Relaxed structures from a DFT study of the aqueous cleavage of the Ge-Si bond of Ge(SiH3)(OH)2-SiH3 (a cluster model of SiGe) by HF2⁻; 6 further explicit waters

They can include metastable forms and fragments. Learned potentials proposed many of the starting structures.

The reactants' complex (2 F, 1 Ge, 21 H, 8 O and 2 Si atoms, charge -1, singlet), relaxed in B3LYP-D4 in a continuum of water:
34
pbc="F F F"
O -0.657 1.487 0.895
Ge -0.328 2.039 -0.816
O 0.319 0.584 -1.71
Si -2.408 2.511 -1.921
Si 1.412 3.672 -0.538
F -1.786 -1.914 3.093
F 0.414 -2.302 2.58
O 0.346 -3.321 0.069
O -1.341 -1.558 -1.213
O 1.504 0.096 1.911
O -2.608 -0.445 1.022
O 2.676 -0.146 -0.575
O 2.753 -2.867 -1.09
H -1.404 0.842 0.946
H 1.209 0.309 -1.356
H -3.284 1.316 -1.826
H -3.063 3.666 -1.259
H -2.15 2.833 -3.346
H 1.961 4.036 -1.867
H 0.849 4.879 0.116
H 2.484 3.095 0.311
H -0.736 -2.105 2.862
H 0.388 -2.977 0.989
H -0.27 -2.704 -0.4
H -1.873 -1.2 -0.468
H -0.736 -0.813 -1.448
H 0.72 0.608 1.596
H 1.138 -0.779 2.172
H -2.401 -0.991 1.818
H -3.546 -0.212 1.089
H 2.775 -1.11 -0.756
H 2.329 -0.096 0.351
H 1.888 -3.086 -0.648
H 3.425 -3.348 -0.584

The products' complex (2 F, 1 Ge, 21 H, 8 O and 2 Si atoms, charge -1, singlet), relaxed in B3LYP-D4 in a continuum of water:
34
pbc="F F F"
O 2.375 1.713 -1.666
Ge 1.93 0.607 -0.348
O 0.728 1.341 0.736
Si 3.804 -0.378 0.765
Si 1.443 -3.557 1.791
F 0.997 -0.687 -1.214
F -1.151 2.651 -0.416
O -1.17 -1.997 0.069
O 0.606 3.731 -2.009
O -1.831 1.12 -2.541
O -3.114 1.332 0.836
O -1.149 -0.172 2.144
O -3.317 -0.762 -1.05
H 1.716 2.446 -1.821
H 0.004 1.862 0.264
H 4.773 0.712 1.016
H 4.367 -1.409 -0.134
H 3.319 -0.965 2.033
H 0.425 -4.615 1.589
H 1.888 -3.03 0.479
H 2.613 -4.136 2.499
H -2.431 1.882 0.38
H -0.42 -1.65 -0.449
H -1.164 -1.431 0.881
H 0.228 3.735 -2.902
H -0.122 3.393 -1.421
H -2.4 0.434 -2.137
H -1.571 1.687 -1.78
H -1.915 0.351 1.81
H -3.332 0.632 0.184
H -0.379 0.311 1.767
H 0.877 -2.459 2.608
H -2.587 -1.326 -0.681
H -4.039 -1.364 -1.282

An intermediate (2 F, 1 Ge, 21 H, 8 O and 2 Si atoms, charge -1, singlet), relaxed in B3LYP-D4 in a continuum of water:
34
pbc="F F F"
O -0.889 -0.318 0.018
Ge 0.657 -1.125 -0.614
O 0.16 -2.837 0.019
Si 2.633 -0.811 0.691
Si 0.668 -1.458 -2.989
F 0.233 1.4 3.318
F 1.156 1.058 -1.082
O -0.824 2.238 -2.437
O -2.6 0.082 -2.271
O 0.166 -2.933 2.717
O -1.595 3.693 -0.15
O -1.033 -0.51 2.67
O 0.728 2.75 0.918
H -1.057 -0.446 1.672
H -0.661 -3.162 -0.383
H 3.742 -0.414 -0.213
H 2.418 0.252 1.701
H 3.022 -2.064 1.39
H 0.377 -0.219 -3.745
H 2.025 -1.943 -3.362
H -0.318 -2.509 -3.353
H -0.8 0.64 -0.118
H -0.045 1.798 -2.015
H -1.173 2.811 -1.718
H -2.223 -0.283 -1.448
H -2.021 0.865 -2.429
H 0.136 -2.996 1.723
H -0.408 -3.644 3.037
H -0.789 3.362 0.327
H -2.341 3.248 0.279
H -0.583 -1.382 2.834
H -0.307 0.532 3.057
H 0.595 2.236 1.74
H 0.952 2.09 0.215

An intermediate (2 F, 1 Ge, 21 H, 8 O and 2 Si atoms, charge -1, singlet), relaxed in B3LYP-D4 in a continuum of water:
34
pbc="F F F"
O 0.581 -1.02 -0.767
Ge 2.07 -0.052 -0.623
O 1.67 1.68 -0.791
Si 3.55 -0.582 1.181
Si -0.511 -2.578 1.905
F 2.859 -0.424 -2.192
F -0.74 2.198 -1.544
O -1.482 -1.405 -2.535
O 1.495 2.733 1.738
O -1.549 1.074 -3.77
O -2.066 1.339 0.299
O -0.427 0.851 2.214
O -3.027 -0.972 -0.354
H 0.291 -1.403 0.125
H 0.741 1.853 -1.131
H 4.781 0.225 1.015
H 3.836 -2.03 1.081
H 2.847 -0.25 2.439
H -0.08 -4.028 1.743
H -0.571 -2.543 3.425
H -2.007 -2.791 1.66
H -1.501 1.708 -0.512
H -1.555 -0.563 -3.045
H -0.665 -1.287 -1.995
H 1.654 2.452 0.804
H 2.358 2.665 2.175
H -2.442 1.4 -3.956
H -1.262 1.556 -2.951
H -1.413 1.163 1.074
H -2.459 0.43 0.037
H 0.349 1.457 2.109
H -0.111 -0.06 2.016
H -2.524 -1.192 -1.186
H -2.69 -1.6 0.312
